Computed values

Crystal; Symmetry; Case; Functional; Remark; Result
monoclinic ZrO2; P21/c; S on O's site, charge +1, spin 1/2, on the O site with 3 Zr at a mean 2.09 Å, about C1 symmetry, nucleus: Zr with 6 O at 2.06 to 2.27 Å and 1 S at 2.45 Å, 2.45 Å from the atom with the most spin; r2SCAN on HSE06 geometries; "this charge is never the stable one; the sign means little, as η is near 1"; quadrupole interaction constant eQV_zz/h for zirconium-91 34.8 MHz
HfZrO4; Pc; Al on Hf's site next to N on O's site, polar orthorhombic phase, Hf and Zr in alternate (001) planes, charge +3, spin 1/2, on the O site with 2 Hf and 1 Zr at a mean 2.11 Å, about C1 symmetry, nucleus: Zr with 7 O at 2.09 to 2.28 Å, 3.19 Å from the atom with the most spin; r2SCAN on HSE06 geometries; -; "quadrupole interaction constant eQV_zz/h for zirconium-91 -30.8 MHz; net unpaired spin inside the atomic Voronoi polyhedron 0.006 electrons"
zircon (ZrSiO4); -; complex of a missing O atom and a missing O atom, charge -3, spin 1/2, about C1 symmetry, nucleus: Zr with 6 O at 2.20 to 2.68 Å and 1 Zr at 3.09 Å, with the most spin; HSE06; not checked against measurements; "quadrupole interaction constant eQV_zz/h for zirconium-91 24.5 MHz; asymmetry parameter η 0.71"
wurtzite AlN; P63mc, hexagonal; complex of a substitutional Mg impurity at the Al site and a substitutional Zr impurity at the Al site, charge -1, spin 1/2, about Cs symmetry, nucleus: Zr with 5 N at 1.99 to 2.73 Å, part of the defect and with the most spin; PBEsol on HSE06 geometries; not checked against measurements; quadrupole interaction constant eQV_zz/h for zirconium-91 -26.7 MHz